Cs2P3 in Fmmm, (111) surface, ending in Cs over P, Cs and P
functional: r2SCAN+rVV10
isotropic part of the surface stress tensor (positive for tension): 0.2 N/m